{"compound": "Sr2PtO2S2", "space_group": "Imm2", "system": "at 9 gigapascals", "method": "PET-OMat-S (machine-learned potential)", "atomic volume [A^3/atom]": 17.5}